Zn<sub>5</sub>TeSe<sub>4</sub> (R3m) by HSE06 -> ion-clamped dielectric constant 6.35, index of refraction (n) 2.52, birefringence Δn 0.009, reflectivity below the band gap 0.187, high-frequency polarizability α<sub>∞</sub> 36.5 Å³ per formula unit